At the r2SCAN meta-GGA level, Tl2Zr4N3 [P-3m1, #164] shows an E_f of -1.29 eV per atom.
According to r2SCAN meta-GGA, the H_i defect in Sc2GeTe [R-3m, #166] (remark: in a cell of 12 atoms) has a H binding energy (one added atom) of -0.39 eV and an effective volume of one added hydrogen atom of 1.0 Å3.
At the r2SCAN meta-GGA level, Y5ZrGe3Se3 [Cm, #8] shows a magnetic moment of 0.00 μB per atom.
At the r2SCAN meta-GGA level, Pt2Nb14N13 [R-3m, #166] shows a calculated E_g of 0.00 eV.
According to HSE06 hybrid DFT, NaBa5GeBiO2 [Pnnm, #58] has a calculated E_g of 0.24 eV.
According to r2SCANh, NaBi7Sc8(BO3)16 [R-3, #148] (remark: the magnetic order is undecided) has a magnetic moment of 0.03 μB per atom.
At the DFT (PBEsol) level, the (10-12) facet of Cu3Ta7O19 [P63/m, #176] shows a surface energy of 1.25 J/m².
According to r2SCAN+rVV10, K3LaF6 [Ia-3, #206] has a bulk elastic modulus of 32 GPa.